With r²SCAN, we obtain for Zn impurity at the bcc Mo Σ7 (321)[-111] symmetric tilt GB (Mo-site substitution, d = 1.8 Å from the GB plane, GB area per solute 0.93 nm²) (remark: this method missed its lab check) a segregation energy ΔE_seg from a bulk Mo substitutional site (negative if bound) of -0.60 eV.